DFT-LDA gives wurtzite-type Al0.67Sc0.33N with yttrium substituted on 8.33% of the cation sites ((0001)-oriented film at +3% biaxial strain, single Al28Sc16Y4N48 special quasirandom structure) (remark: not checked against measurements) a static relative permittivity εr normal to c at constant strain of 10.91 and a κ33 (static, fixed strain) of 20.86.

r2SCAN on r2SCAN+rVV10 geometries predicts that a Si atom (bonded to 2 N and 2 C) of intact adsorbed SiMe2(NMe2)2 on clean m-HfO2(-111) (adsorption density 0.76 nm⁻²) (remark: at best metastable, as a reacted form is lower) has a ground-state Bader charge of Si of 2.89 e, a final-state partial charge on Si from Bader analysis, including the charge of the core hole of 2.27 e and an adsorbate Bader electron gain in the core-hole state (overstates charge transfer) of 0.14.

DD-r2SCAN predicts that F on C's site next to a vacancy of Si in 4H-SiC (P63mc) (in its lowest form at each charge) (remark: not checked against measurements) has a lowest eigenvalue of the elastic dipole tensor in charge state 0 (positive for lattice expansion) of 0.8 eV, a P2 (q = 0), elastic dipole tensor eigenvalue with P1 ≤ P2 ≤ P3 (positive for expansion) of 6.0 eV and an elastic dipole tensor, max. principal value (q = 0, > 0 for expansion) of 8.6 eV.

r2SCAN on r2SCAN+rVV10 geometries gives a Ge atom (bonded to 4 Cl, and to O of the surface) of intact adsorbed GeCl4 on Al2O3 (amorphous, 7.2 surface OH per nm²) (adsorption density 0.90 nm⁻²) (remark: one small patch, and a learned potential made the glass; the surface is metastable, as it has a lower form; a bond of the surface opens) a ground-state Bader charge of Ge of 2.01 e, a final-state partial charge on Ge from Bader analysis, including the charge of the core hole of 2.01 e and an adsorbate Bader electron gain in the core-hole state (overstates charge transfer) of 0.21.

HSE06 on r2SCAN geometries gives an O atom (bonded to 1 In and 2 Ga; 3.41 Å from the defect) at an O vacancy (charge +2; the missing O was bonded to 1 In, 1 Ga and 2 Zn; nearest metals Zn at 2.0 Å, Ga at 2.1 Å, Zn at 2.1 Å, In at 2.9 Å and Zn at 3.1 Å) in low-density amorphous structure of InGaZnO4 at 4.75 grams per cubic centimetre (remark: such values missed their lab check; a learned potential made the glass) a nuclear quadrupole coupling constant C_Q of ¹⁷O of 6.40 MHz.

r2SCAN+rVV10 predicts that one He atom in amorphous SiO2 of low density (at one cell's bottleneck, in a ring of 9 Si and 9 O atoms, centred 2.69 Å from the nearest atom of the undisturbed glass, closest contact He to O 2.71 Å) (remark: not checked against measurements; the glass is a bond-switching model) has an energy barrier for permeation from the gas phase to the highest saddle point on the most favourable path through the glass of 0.00 eV, an activation energy for diffusion, from the most stable site to the top of the easiest path through the glass of 0.04 eV and a ZPE correction to the permeation barrier of 0.02 eV.

optB88-vdW//rev-vdW-DF2 gives CCCCC* → CCC* + C2* on Al-terminated Al3Ta(110) (remark: not checked against measurements) an energy of reaction with all species adsorbed separately of -1.03 eV.

r2SCAN on r2SCAN+rVV10 geometries predicts that an O atom (bonded to C and Hf) of gaseous methoxo(methyl)bis(methylcyclopentadienyl)hafnium (Hf(MeCp)2Me(OMe)) (isolated molecule) has a ground-state Bader charge of O of -1.22 e and a final-state partial charge on O from Bader analysis, including the charge of the core hole of -0.71 e.

HSE06 on r2SCAN+rVV10 geometries gives polar orthorhombic (Pca21) ZrO2 with Mg on 3.12% of the cation sites and compensating vacancies on 1.56% of the O sites (clamped to the polar phase's (111) plane at +3% biaxial strain, in its own lowest orientation, one quasi-random Zr31MgO63 cell) (remark: not checked against measurements; the polar phase is strongly distorted; the best-oriented polar phase is strongly distorted) an energy above the polar Pca2_1 film of 0.0 meV per formula unit.

HISS gives near-interface Mg_Ga plus H in an a-HfO2/a-InGa3Zn2O8 stack (2.9 angstroms inside the InGa3Zn2O8 (amorphous) from interface 1) (remark: one site in one model; not checked against measurements) a detachment energy of hydrogen as a free atom, with the charge state staying at 0 of 5.07 eV, a binding energy with respect to atomic H (positive = exothermic binding) at EF = EV of amorphous InGa3Zn2O8 of 6.45 eV, a binding energy of H relative to a free H atom (positive if bound), Fermi level at midgap of amorphous InGa3Zn2O8 of 4.87 eV and a hydrogen binding energy (positive when bound, relative to the free atom) for EF at the bottom of the conduction band of amorphous InGa3Zn2O8 of 3.25 eV.

ωB97M-V//ωB97X-D3(BJ) predicts that the reaction SiFBrI2(g) + e⁻ → SiBrI2(g) + F⁻(g) (remark: not checked against measurements) has a reaction threshold energy from thermochemistry at 0 K of 2.93 eV.

HSE06-D3//r2SCAN+rVV10 gives SiH2(NEt2)2 adsorbed on bare monoclinic ZrO2(-111) (molecularly adsorbed at 0.75 per nm²) (remark: not checked against measurements) an electronic adsorption energy ΔE_ads, exothermic negative of -2.42 eV.